Simulation summary

Q: What does HSE06 hybrid DFT give for the Sc_i defect in Si (silicon) (charge +1, spin 1, about C3v symmetry, nucleus: Si with 4 Si at 2.35 to 2.36 Å, 5.97 Å from the atom with the most spin, mean of 3 alike) (remark: the ground state is unsure; the isotropic part lacks core polarization)?
A: The isotropic HFCC of ²⁹Si is -8.80 MHz and the A_dip(²⁹Si) (A∥ = A_iso + 2A_dip) is -0.18 MHz.